First-principles data

- otherwise uncovered (110) surface of AlSb, reaction C(CH3)3* → H* + CH2C(CH3)2(g) (β-hydride elimination; the group's β H atom goes to a surface Sb atom that is bonded to its site) at two bonded surface atoms (Al-C(CH3)3 and bare Sb), 1.61 nm² supercell: RPBE//r2SCAN+rVV10 (remark: not checked against measurements; a lower path may exist) activation energy Ea 1.84 eV, reverse activation energy from the adsorbed products 0.55 eV